Computed values

Compound  Space group  Case  Theory  Remark  Result
monoclinic Hg7Se3Te4  Cm, #8  -  DFT-r2SCAN  -  theoretical E_LUMO − E_HOMO 0.000 eV
tetragonal tantalum diboride(100) surface  I41/amd, #141  7.9 Å film  DFT-PBEsol  -  electronic DOS in a window of about ±0.2 eV centered on the Fermi energy 0.263 states/eV per atom
PtTa2S6  C2/m  sheet, 1 layer  HSE06+D3(BJ)  -  E_vac − EF 5.74 eV
Mo4S7Te  Cm  -  r2SCAN+D3(BJ)  -  lattice parameter a 26.03 angstrom; lattice parameter b 3.210 angstrom; c lattice constant 5.547 angstrom
orthorhombic Hf3Ti2C2N3  Imm2, #44  V_Ti⁰ (next to 4 C and 2 N), 50-atom cell  DFT-PBEsol  -  electronic DOS in a window of about ±0.4 eV centered on the Fermi energy 0.255 states/eV per atom
ErCoIn5  P4/mmm  Cu substituting for Co, 1 in 4  DFT-r2SCAN  doubtful: it includes the strain energy of another functional's geometry  substitutional energy 0.08 eV
tetragonal ScAsS4  I-4, #82  -  DFT-r2SCAN  -  CBM effective mass 1.00 m_0
Pd2Ni  I4/mmm  neutral Pd vacancy, 27-atom cell  DFT-r2SCAN  -  total spin moment ms of the cell 14.67 Bohr magnetons
cubic PdGeTe  P213, #198  Ge_Te⁰, 24-atom cell  DFT-PBEsol  -  electronic DOS in a window of about ±0.4 eV centered on the Fermi energy 0.367 states/eV per atom
hexagonal Hf2ZrNbN4(11-20) surface  P-6m2, #187  4.6 Å film  HISS  -  E_vac − EF 3.96 eV
rhombohedral Ti3In2(0001) surface  R-3m, #166  9.8 Å film  PBEsol+DMFT  -  highest long-lived on-site d-electron moment in the paramagnetic (PM) phase 0.473 Bohr magnetons; largest equal-time local magnetic moment of any d shell 1.770 Bohr magnetons; ratio of the quasiparticle effective mass to the band mass 1.391
orthorhombic CsLiFeS2  Cmme, #67  P_S, 1 in 12  r2SCAN+rVV10  -  total spin moment ms of the cell 23 Bohr magnetons; largest local magnetic moment (spin contribution) 3.387 Bohr magnetons